Q: What does r²SCAN ΔSCF on r²SCAN+rVV10 geometries give for a surface Zn atom (bonded to 3 O, and to F of the adsorbate; 1.6 Å below the adsorbate-free surface's top heavy atom) beside intact adsorbed WF6 on bare, unpassivated amorphous InGaZnO4 (at a coverage of 0.86/nm²) (remark: its lab check passed, but had no case like this; one small patch, and a learned potential made the glass; partly dissociated, with a bond stretched by over 18%; its calibration, in a metal, may not carry over; a bond of the surface opens)?
A: The binding energy E_b of the zinc 2p3/2 level with respect to the vacuum level of the surface without adsorbates (calibrated to one measured line) is 1027.63 eV.